A (110)-oriented surface of ordered GeTe<sub>0.4</sub>S<sub>1.6</sub> (I-4) was studied in DFT-r2SCAN, where its surface energy equals 0.35 J/m².
ordered Na<sub>0.2</sub>Li<sub>0.8</sub>H (R-3m) was studied in DFT-r2SCAN, where its density equals 1.01 g/cm³, its energy above competing phases equals 31 meV/atom and its cohesive energy equals 2.31 eV/atom.